Computed values

[r2SCAN+U] olivine iron phosphate (space group Pnma), metal: Li: onset voltage of reduction relative to lithium = 3.57 V, first-step Li uptake capacity = 59 mAh/g
[r2SCAN meta-GGA] monoclinic NaLiBa2F6 (space group P2_1/c), metal: Li: onset voltage of reduction relative to lithium = 0.53 V, first-step Li uptake capacity = 64 mAh/g, oxidative stability limit versus lithium = 6.40 V, specific capacity for lithium removal in the first oxidation step = 64 mAh/g
[r2SCAN+U] triclinic Li3Cr2O5 (space group P1), metal: Li: onset voltage of reduction relative to lithium = 2.22 V, first-step Li uptake capacity = 131 mAh/g, oxidative stability limit versus lithium = 2.83 V, specific capacity for lithium removal in the first oxidation step = 65 mAh/g
[r2SCAN meta-GGA] TbErCl6 (space group P-3), metal: Li: onset voltage of reduction relative to lithium = 0.74 V, first-step Li uptake capacity = 75 mAh/g
[r2SCAN meta-GGA] monoclinic LiAlO2 (lithium aluminate) (space group C2/m), metal: Li: onset voltage of reduction relative to lithium = 0.16 V, first-step Li uptake capacity = 915 mAh/g, oxidative stability limit versus lithium = 3.52 V, specific capacity for lithium removal in the first oxidation step = 325 mAh/g
[r2SCAN+U] natisite-type lithium vanadyl silicate, metal: Li: onset voltage of reduction relative to lithium = 2.25 V, first-step Li uptake capacity = 93 mAh/g, oxidative stability limit versus lithium = 2.90 V, specific capacity for lithium removal in the first oxidation step = 103 mAh/g
[r2SCAN meta-GGA] monoclinic Li3NbO4 (lithium orthoniobate) (space group P2/c) (remark: the crystal is unstable): onset voltage of reduction relative to lithium = 1.02 V, width of the stable potential window against lithium = 2.48 V
[r2SCAN meta-GGA] triclinic LiCu2AuF8 (space group P-1), metal: Li: onset voltage of reduction relative to lithium = 4.62 V, first-step Li uptake capacity = 166 mAh/g, oxidative stability limit versus lithium = 5.53 V, specific capacity for lithium removal in the first oxidation step = 33 mAh/g
[r2SCAN meta-GGA] rhombohedral Cs3TlF6 (space group R-3c), metal: Li: onset voltage of reduction relative to lithium = 3.58 V, first-step Li uptake capacity = 75 mAh/g
[r2SCAN+rVV10] PaUO5 (space group Pmma), metal: Li: onset voltage of reduction relative to lithium = 3.34 V, first-step Li uptake capacity = 17 mAh/g
[r2SCAN+U] rhombohedral CsFeF6 (space group R-3), metal: Li: onset voltage of reduction relative to lithium = 5.81 V, first-step Li uptake capacity = 155 mAh/g
[r2SCAN+rVV10] orthorhombic lithium superoxide, metal: Li, start: crystal: onset voltage of reduction relative to lithium = 3.15 V, first-step Li uptake capacity = 688 mAh/g, oxidative stability limit versus lithium = 3.11 V, specific capacity for lithium removal in the first oxidation step = 688 mAh/g
[r2SCAN+rVV10] rhombohedral Mo3SeS3 (space group R-3), metal: Li: onset voltage of reduction relative to lithium = 1.90 V, first-step Li uptake capacity = 87 mAh/g